{"compound": "Mg4IrSn", "space_group": "P-1", "method": "r2SCAN meta-GGA", "average volume per atom [Å³/atom]": 22.0}
{"compound": "Y4CuIn3", "space_group": "P4/mmm", "method": "r2SCAN meta-GGA", "average volume per atom [Å³/atom]": 25.1}
{"compound": "Rb2PuBr2Cl4", "space_group": "C2/m", "method": "r2SCAN+U", "average volume per atom [Å³/atom]": 33.9}
{"compound": "BaAgInSn2", "space_group": "I-4m2", "method": "r2SCAN meta-GGA", "average volume per atom [Å³/atom]": 29.1}
{"compound": "Ca2Ni16In", "space_group": "R3m", "method": "r2SCAN meta-GGA", "average volume per atom [Å³/atom]": 12.8}
{"compound": "RhV4S8", "space_group": "P-1", "method": "r2SCAN meta-GGA", "average volume per atom [Å³/atom]": 17.0}
{"compound": "Cu2TiS3", "space_group": "C2/m", "method": "r2SCAN meta-GGA", "average volume per atom [Å³/atom]": 17.1}
{"compound": "Y4CuSe3", "space_group": "I4/mmm", "method": "r2SCAN meta-GGA", "average volume per atom [Å³/atom]": 23.9}